First-principles data

- Zn$_{2}$SrBaO$_{4}$ in Pmn2$_{1}$: vdW-DF-cx (remark: doubtful: it includes the strain energy of another functional's geometry) excess enthalpy over a mechanical mixture of Pnma SrZnO$_{2}$ and Pnma BaZnO$_{2}$ 10.75 meV/atom